## cubic Rb3AsSe16 in Fd-3, #203
r²SCAN+rVV10 results
energy separation between the two highest valence bands: 0.00 eV

## ReO3-type AlF3
r²SCAN results
energy separation between the two highest valence bands: 0.00 eV

## CsTlRe2O8 in P-3m1
r²SCAN+rVV10 results
energy separation between the two highest valence bands: 0.82 eV

## orthorhombic KPSeS2 in Immm, #71
r²SCAN+rVV10 results
energy separation between the two highest valence bands: 0.00 eV

## orthorhombic thallium calcium iodide TlCaI3 in Cmcm, #63
r²SCAN+rVV10 results
energy separation between the two highest valence bands: 0.00 eV

## orthorhombic GaGeBr3 in Cmcm, #63
r²SCAN+rVV10 results
energy separation between the two highest valence bands: 0.35 eV

## Rb2PtUO6 in Fm-3m
r²SCAN results
energy separation between the two highest valence bands: 0.00 eV

## monoclinic rubidium silver selenide RbAgSe3 in C2/c, #15
r²SCAN+rVV10 results
energy separation between the two highest valence bands: 0.43 eV